LAK predicts that a sheet of AlIn4GaSe6 (remark: doubtful: it includes the strain energy of another functional's geometry) has an energy of mixing from AlGa5Se6 and AlIn5Se6 as such sheets of 0.136 meV/atom.